Computed values

Task: estimate the r2SCAN result for the point defect B_Al in ruthenium monoaluminide (space group Pm-3m, No. 221) (remark: not checked against measurements).
Answer: formation energy relative to that of B's most stable site (extreme Ru-rich limit, where a native defect costs no energy) 0.00 eV, formation energy relative to that of B's most stable site (extreme Al-rich limit, where a native defect costs no energy) 0.71 eV and formation energy relative to that of B's most stable site (chemical potentials midway between their two extremes) 0.24 eV

Task: estimate the RPBE//rev-vdW-DF2 result for adsorbed NH on Ni(111) (remark: the same calculation in rev-vdW-DF2 missed its lab check).
Answer: formation energy (against NH3(g) and H2(g)) 0.28 eV

Q: What does rev-vdW-DF2//r2SCAN+rVV10 give for the removal of one surface atom as IrF4(g) on bare Ir(111) following fluorine adsorption, 7.9 × 10¹⁴ cm⁻² F added (0.76 nm² cell) (remark: not checked against measurements; an upper bound)?
A: The removal energy (at the easiest site found, with any ligands taken from the surface) is 4.95 eV.

Task: estimate the r2SCAN+rVV10 result for a C atom (bonded to H, 2 C and Hf; one of 5 alike) of intact adsorbed HfCp(NMe2)3 on Ru(0001) with a quarter monolayer of atomic oxygen adsorbed at hcp hollows in a (2×2) arrangement (coverage 0.99 per nm²).
Answer: bond length C-H 1.08 Å, shortest bond length C-C 1.41 Å, longest bond length C-C 1.42 Å, bond length C-Hf 2.57 Å and height above the adsorbate-free surface's top heavy atom 2.7 Å

Task: estimate the rev-vdW-DF2 result for the band of the rock of SiH2 bonded to two O (mixed with the bend of OH bonded to Si; one mode per cell) at the reacting site after the step O-SiH3* + H2O → O-SiH2(OH)* + H2 (earlier: SiH3(NiPr2) binds at O-H and loses NiPr2 as HNiPr2) on α-cristobalite SiO2(101) with 4.9 single silanols per nm² (1.6 nm² cell) (remark: such values missed their lab check in r2SCAN+rVV10; the product may have lower forms).
Answer: harmonic wavenumber 637 cm-1

Q: What does r2SCAN give for O-site H (H_O) in an amorphous InGaZnO4 model cooled at 3 K/ps (charge -1, with H bonded to Zn at 1.58 Å, Ga at 1.99 Å, and 2.45 Å from the nearest O) (remark: a learned potential made the glass; this method's wavenumbers just missed their lab check)?
A: The highest harmonic wavenumber of H is 1678 cm-1 and the Bader charge of H is -0.46 e.

Task: estimate the RPBE ΔSCF on r2SCAN+rVV10 geometries result for a Cl atom (bonded to Mo) of intact adsorbed MoOCl4 on pristine NiAl (110) facet (coverage 1.08 per nm²) (remark: not checked against measurements; may be in another magnetic state; at best metastable, as a reacted form is lower; a charge-transfer final state, so the main line may lie higher).
Answer: core-level Cl 2p3/2 binding-energy shift (relative to Cl bonded to Mo in gaseous MoOCl4, after adding the adsorbate-free surface's work function) -3.44 eV

Q: What does PBEsol ΔSCF on r2SCAN geometries give for the C_O-Cl_O associate in beta-gallium sesquioxide (charge -1, on the O site with 4 Ga at 1.87 to 2.07 Å and the O site with 3 Ga at 1.84 to 1.94 Å, atom: Cl with 3 Ga at 2.20 to 2.50 Å and 2 O at 2.79 Å, part of the defect) (remark: such values missed their lab check, which had only other elements)?
A: The core-level Cl 2p binding-energy shift (relative to Cl on O's site at charge +1) is -1.22 eV.

Q: What does rev-vdW-DF2 give for adsorbed CH3CH2C(O)CCHCHC on Co(0001)?
A: The net Bader charge on the adsorbate is -1.40 e, the work function change on adsorption (one adsorbate per 0.85 nm²) is -0.97 eV and the highest harmonic wavenumber of the adsorbate is 3050 cm-1.

Q: What does a collision-limit estimate on ωB97M(2)//PBE0-D3(BJ) give for the gas-phase reaction TaF4(NMe2) → TaF3(NMe2) + F (remark: not checked against measurements)?
A: The log10 of an upper bound on the high-pressure rate constant in s⁻¹ (200 °C) is -47.5, the log10 of an upper bound on the high-pressure rate constant in s⁻¹ (300 °C) is -36.2 and the log10 of an upper bound on the high-pressure rate constant in s⁻¹ (400 °C) is -28.2.

Task: estimate the r2SCAN result for the Mg_Cu + N_i defect complex in copper (space group Fm-3m, No. 225) (108-site supercell, 3.05 Å apart, sharing 3 host neighbours, N beside 6 Cu).
Answer: shortest N-Cu distance 1.91 Å

Q: What does PBEsol give for K migration by the interstitial mechanism in wurtzite GaN (space group P63mc) (path: the lowest for long-range travel within one plane, charge +1) (remark: not checked against measurements)?
A: The migration barrier is 0.42 eV, the migration volume (positive if pressure raises the barrier) is -0.1 Å³, the slope of the migration barrier with tensile biaxial strain in the (001) plane is -100 meV/%, the slope of the migration barrier with tensile strain under uniaxial stress along [100] (minimum over orientations) is -37 meV/% and the slope of the migration barrier with tensile strain under uniaxial stress along [100] (maximum over orientations) is -25 meV/%.

Q: What does r2SCAN+rVV10 give for monoclinic (P21/c) Hf0.5Zr0.5O2 with Ca on 6.25% of the cation sites and compensating vacancies on 3.12% of the O sites (stress-free, one quasi-random Hf15Zr15Ca2O62 cell) (remark: not checked against measurements)?
A: The energy relative to the polar Pca21 phase is -25.1 meV per formula unit.

Task: estimate the PBEsol on rescaled r2SCAN geometries result for a suspended (100)-oriented film, 0.93 nm in thickness, of Mo-Al compound Mo3Al (space group Pm-3n, No. 223) (7 atomic layers, both faces Al/Mo-terminated, 300 K, current along the less conductive in-plane <100> axis) (remark: not checked against measurements).
Answer: ballistic conductance per width 7.51 G₀/nm, ballistic conductance per cross-sectional area 0.631 ×10¹⁵ S/m², ratio to the bulk's ballistic conductance per area 1.13 and ratio to the bulk's conductivity (at the same constant relaxation time) 0.874

Q: What does a collision-limit estimate on ωB97M-V//PBE0-D3(BJ) give for the gas-phase reaction Pt(iPrCp)2 → Pt(iPrCp) + iPrCp (remark: not checked against measurements)?
A: The log10 of an upper bound on the high-pressure rate constant in s⁻¹ (200 °C) is -15.9, the log10 of an upper bound on the high-pressure rate constant in s⁻¹ (300 °C) is -9.2 and the log10 of an upper bound on the high-pressure rate constant in s⁻¹ (400 °C) is -4.6.

Task: estimate the r2SCAN+rVV10 result for an O atom (bonded to H and Si, and to Si of the surface) of intact adsorbed SiMe3(OH) on bare CoSi2(111), ending in a Si-Co-Si trilayer (coverage 0.91 per nm²).
Answer: bond length O-H 0.98 Å, bond length O-Si 1.75 Å, bond length O-Si (to the surface) 1.87 Å and height above the adsorbate-free surface's top heavy atom 1.7 Å

Task: estimate the PBEsol on r2SCAN+rVV10 geometries result for Hf-site Si at the (011) head-to-tail 90° domain boundary in ferroelectric Pca21 HfO2 (a twin that exchanges b and c, by the operation (a,c,b), charge 0, defect at (0, 0, 0) of the non-polar parent's cell, one defect per 74 Å² of wall) (remark: not checked against measurements).
Answer: size of its energy difference between the two domains 0.001 eV

Q: What does HSE06 on r2SCAN+rVV10 geometries give for ZrO2 in the polar orthorhombic Pca2_1 structure with La replacing 3.12% and Al replacing 3.12% of the cations, charge-balanced by vacancies on 1.56% of the O sites (stress-free, one quasi-random Zr30LaAlO63 cell, uniform polarization reversal with oxygen crossing the cation planes, through Pbcm) (remark: not checked against measurements)?
A: The switching barrier is 149.3 meV per formula unit.

Q: What does rev-vdW-DF2 give for CH3O(ads) → HCHO(ads) + H(ads) on the Rh(111) surface?
A: The C-H distance in the transition state (breaking bond) is 1.48 Å, the magnitude of the transition state's imaginary frequency (rigid slab) is 764 cm-1, the net Bader charge on the adsorbate in the transition state is -0.35 e and the zero-point correction to the forward barrier is -0.16 eV.

Task: estimate the transition-state theory on rev-vdW-DF2//r2SCAN+rVV10 result for MoOF4 adsorbed on a full inhibitor layer of acetic acid (bound by AcOH → C2H3O2* + ½ H2; 5.6 per nm²), less one molecule per cell, on TiN(100) (clean surface) (1.78 nm² cell, gas at 10 Pa) (remark: not checked against measurements; with estimated vibrations).
Answer: log10 of the equilibrium fractional coverage by the intact molecule, ignoring reactions (400 °C) 0.0

Q: What does PBEsol ΔSCF on r2SCAN+rVV10 geometries give for a surface Mg atom (bonded to 5 O, and to O of the adsorbate; level with the adsorbate-free surface's top heavy atom; one of 2 alike) beside intact adsorbed H2O2 on pristine MgO (100) facet (coverage 0.71 per nm²) (remark: its calibration, in a metal, may not carry over)?
A: The core-level Mg 2p3/2 binding energy (from the vacuum level of the adsorbate-free surface, calibrated to one measured line) is 53.82 eV.

Q: What does HSE06 on r2SCAN geometries give for a Zn atom (neighbours O at 1.94, 1.95 and 2.01 Å; nearest metal Zn at 2.97 Å; 1.95 Å from the defect) at an O vacancy (charge +1; the missing O was bonded to 1 Ga and 2 Zn; nearest metals Ga at 1.8 Å, Zn at 2.0 Å, Zn at 2.7 Å, Zn at 2.8 Å and Zn at 2.8 Å) in amorphous Ga-Zn oxide (Ga:Zn = 1:5) (remark: not checked against measurements; a learned potential made the glass; the isotropic part lacks core polarization; this form is never the stable one in HSE06)?
A: The isotropic ⁶⁷Zn hyperfine coupling is 65.6 MHz, the principal ⁶⁷Zn hyperfine value (smallest in size) is 58.5 MHz, the principal ⁶⁷Zn hyperfine value (middle in size) is 61.1 MHz and the principal ⁶⁷Zn hyperfine value (largest in size) is 77.2 MHz.

Q: What does r2SCAN + dilute-defect thermodynamics give for the Zr-Al compound Zr3Al (space group Pm-3m, No. 221) (0.2 at.% excess Al) (remark: this method missed its lab check on diffusion in compounds; a lower path may exist)?
A: The effective activation energy at 300 °C of diffusion by the divacancy, formation plus migration is 6.63 eV.

When Ni2Si (Pnma) is measured, the work function is 4.94 eV.
Q: What does optB88-vdW//rev-vdW-DF2 give for a (001)-oriented dinickel silicide surface (space group Pnma, No. 62) (outer planes as cut: Ni/Si/Ni/Ni at depths of 0.0/0.4/1.0/1.7 Å, axes: 5.0 × 3.7 × 7.0 Å) (remark: not checked against measurements)?
A: The work function is 4.7 eV.

Task: estimate the r2SCAN + T-matrix and Boltzmann transport result for interstitial B in wurtzite AlN (space group P63mc) (charge +1, no free-carrier scattering, 1e20 defects/cm³) (remark: this method missed its lab check on dopants that give free carriers; the defect's scattering is probably a little low).
Answer: mean phonon-defect scattering rate from the force-constant change alone (2 THz) 0.53 ns⁻¹, mean phonon-defect scattering rate from the force-constant change alone (3 THz) 3.3 ns⁻¹, mean phonon-defect scattering rate from the force-constant change alone (4 THz) 16 ns⁻¹, mean phonon-defect scattering rate from the force-constant change alone (6 THz) 210 ns⁻¹, mean phonon-defect scattering rate from the force-constant change alone (8 THz) 120 ns⁻¹ and mean phonon-defect scattering rate from the force-constant change alone (12 THz) 94 ns⁻¹

Q: What does r2SCAN+rVV10 give for monoclinic (P21/c) ZrO2 with Ba on 3.12% of the cation sites and compensating vacancies on 1.56% of the O sites (clamped to the polar phase's (111) plane at +2% biaxial strain, in its own lowest orientation, one quasi-random Zr31BaO63 cell) (remark: not checked against measurements)?
A: The energy relative to the polar Pca21 film is -8.9 meV per formula unit.

Task: estimate the transition-state theory on HSE06-D3(BJ)//r2SCAN+rVV10 result for the reaction C5H9O2* + H* → tBuCOOH at a full inhibitor layer of pivalic acid (bound by tBuCOOH + NH2* → C5H9O2* + NH3; 3.4 per nm²) on amorphous Si3N4 with 4.3×10¹⁴ cm⁻² NH2 and 4.3×10¹⁴ cm⁻² NH (1.16 nm² cell) (remark: r2SCAN+rVV10 missed its lab check on layers' densities and losses; a higher saddle may lie on the way; its edge-sharing tetrahedra may be unusually reactive; one patch of a glass that a learned potential made; the loss may only thin the layer; the slab has a lower form).
Answer: log10 of the net rate per site in s⁻¹, ignoring competing reactions (150 °C) -26.6, log10 of the net rate per site in s⁻¹, ignoring competing reactions (250 °C) -17.9, log10 of the net rate per site in s⁻¹, ignoring competing reactions (350 °C) -12.2 and log10 of the net rate per site in s⁻¹, ignoring competing reactions (450 °C) -8.5

Q: What does ωB97M-V//PBE0-D3(BJ) give for the gas-phase reaction Zr(SMe)4 → Zr(SMe)3 + SMe (remark: not checked against measurements)?
A: The bond dissociation enthalpy at 298 K is 352.3 kJ/mol, the Gibbs energy of reaction at 298 K and 1 bar is 303 kJ/mol, the Gibbs energy of reaction at 500 K and 1 bar is 268 kJ/mol and the Gibbs energy of reaction at 700 K and 1 bar is 232 kJ/mol.

Task: estimate the ωB97M-V//ωB97X-D3(BJ) result for gaseous HfCl3(OMe) (name: trichloro(methoxo)hafnium).
Answer: O 2p share of the orbital emptied by vertical ionization 48 %, Cl 3p share of the orbital emptied by vertical ionization 35 %, H 1s share of the orbital emptied by vertical ionization 10 %, C 2p share of the orbital emptied by vertical ionization 6 % and root-mean-square radius of the orbital emptied by vertical ionization 2.2 Å

Q: What does r2SCAN+rVV10 give for rutile TiO2 with 2 Al for Ti and 1 O vacancy in 16 formula units (lowest arrangement found, (101) film strained 50% of the way to the lattice of RuO2, space group P1, the ideal rutile cell's axes) (remark: not checked against measurements; the rutile cell can't hold a distortion that may lower it; for one orientation of the dopants; undoped rutile TiO2 comes out much too soft; includes local shifts around the defects)?
A: The mean polar displacement of Ti along a is 0.034 Å, the mean polar displacement of Ti along b is 0.033 Å and the mean polar displacement of Ti along c is 0.001 Å.

Q: What does RPBE//r2SCAN+rVV10 give for the etch step I2(g) → I (on its neighbour I) + I (on the site's own Ge), with the surface's Ge-I parted, which frees I2 (the first reaction of I2 near the Ge-Si back bond of (*Si)GeI3) on Si(111) covered by 1 ML H (one per top Si atom) (1.15 nm² cell) (remark: r2SCAN+rVV10 missed its lab check on barriers; another bond may react more easily)?
A: The activation barrier (from the adsorbed state) is 0.87 eV, the transition-state energy (relative to the separated reactants) is 1.01 eV, the reverse barrier is 0.89 eV and the overall barrier (largest rise from any state to a later one) is 1.01 eV.

Q: What does r2SCAN+rVV10 give for tetragonal (P42/nmc) ZrO2 with Ca on 3.12% of the cation sites and Nb on 6.25% of the cation sites (stress-free, one quasi-random Zr29Nb2CaO64 cell) (remark: not checked against measurements)?
A: The shortest edge of the pseudocubic cell is 5.080 Å, the middle edge of the pseudocubic cell is 5.093 Å and the longest edge of the pseudocubic cell is 5.192 Å.